Computed values

face-centered cubic Pt, (311) surface, 9.5 Å film; r²SCAN; electronic density of states near the Fermi level (within about 0.2 eV): 1.679 states/eV per atom
Sr-Ca compound Sr3Ca5 (space group R-3m); r²SCAN+SOC; electronic density of states near the Fermi level (within about 0.2 eV): 1.140 states/eV per atom
Co-Pd-Ni compound Co4Pd2Ni (space group R3m); r²SCAN; electronic density of states near the Fermi level (within about 0.2 eV): 0.942 states/eV per atom; spin polarization near EF: -66.90 %; highest spin magnetic moment among all atomic sites: 2.098 Bohr magnetons
La2Pd2Sn, (100) film, about 12 Å thick (on the ordered crystal's own axes); r²SCAN; electronic density of states near the Fermi level (within about 0.2 eV): 0.525 states/eV per atom
Y-Cu-Zn compound YCu4Zn2 (space group I4/mmm), (101) surface, 11.6 Å film; r²SCAN; electronic density of states near the Fermi level (within about 0.2 eV): 0.489 states/eV per atom
Zr-Pd-Ag compound ZrPdAg (space group P63/mmc), (10-10) surface, 12.3 Å film; SCAN+rVV10; electronic density of states near the Fermi level (within about 0.2 eV): 0.713 states/eV per atom
Ru (space group R-3m), (0001) surface, 10.7 Å film; OFR2; electronic density of states near the Fermi level (within about 0.2 eV): 1.073 states/eV per atom
CHfNTa (space group R-3m); GGA-PBEsol; electronic density of states near the Fermi level (within about 0.2 eV): 0.283 states/eV per atom
Mo-Cr compound MoCr (space group Pm-3m), (110) surface, 8.4 Å film; MS-PBEl; electronic density of states near the Fermi level (within about 0.2 eV): 1.010 states/eV per atom
Pd-Au-Sn compound PdAu2Sn4 (space group C2/m); r²SCAN+SOC; electronic density of states near the Fermi level (within about 0.2 eV): 0.331 states/eV per atom
Ni-Au-Zn compound NiAu2Zn3 (space group P4/mmm), (101) surface, 8.6 Å film; r²SCAN; electronic density of states near the Fermi level (within about 0.2 eV): 0.300 states/eV per atom
Ti4MoIr5 (space group P4/mmm), (110) surface, 8.1 Å film; r²SCAN+SOC; electronic density of states near the Fermi level (within about 0.2 eV): 0.795 states/eV per atom
Ti-V-Rh compound Ti6VRh5 (space group Cmmm), (010) surface, 19.3 Å film; GAM; electronic density of states near the Fermi level (within about 0.2 eV): 0.880 states/eV per atom
Cu2SnTe3 (copper tin telluride) (space group Imm2), (010) surface, 19.3 Å film; GGA-PBEsol; electronic density of states near the Fermi level (within about 0.2 eV): 0.114 states/eV per atom
MoPd2Ge3 (molybdenum palladium germanide) (space group Pmc21), (110) surface, 10.0 Å film; r²SCAN; electronic density of states near the Fermi level (within about 0.2 eV): 0.444 states/eV per atom
V-Mo-Rh compound V5Mo4Rh (space group P4/mmm), (101) surface, 11.9 Å film; GGA-PBEsol; electronic density of states near the Fermi level (within about 0.2 eV): 1.013 states/eV per atom